First-principles data

tetragonal ordered Ga<sub>0.8</sub>Al<sub>0.2</sub>Sb (I-4) was studied in mTASK, where its hole mass (harmonic mean over directions) equals 0.113 m_e.

tetragonal CsBa<sub>2</sub>F<sub>5</sub> (I4/mmm) was studied in WC, where its hole mass (harmonic mean over directions) equals 3.836 m_e.

Within r²SCAN+rVV10, rhombohedral Ge<sub>2</sub>BiSbSe<sub>6</sub> (R3) is found to have a hole mass (harmonic mean over directions) of 0.390 m_e and an energy of mixing from GeBiSe3 and GeSbSe3 in the R-3 structure of 0.064 meV/atom.

Within DFT (r2SCAN), HgZn4STe4 (I-4) is found to have a hole mass (harmonic mean over directions) of 0.243 m_e.

Within DFT-LDA, rhombohedral BiScSb<sub>2</sub>S<sub>6</sub> (R3m) is found to have a hole mass (harmonic mean over directions) of 0.280 m_e.

Within TASK, rhombohedral MgCd<sub>3</sub>Sn<sub>2</sub>O<sub>8</sub> (R-3m) (remark: doubtful) is found to have a hole mass (harmonic mean over directions) of 2.321 m_e.

Within DFT-LDA, Na2SrPbCl6 (R3) (remark: doubtful) is found to have a hole mass (harmonic mean over directions) of 2.956 m_e.

Within r²SCAN+D3(BJ)-ATM, rhombohedral Mg<sub>3</sub>Al<sub>2</sub>O<sub>6</sub> (R3m) is found to have a hole mass (harmonic mean over directions) of 2.939 m_e.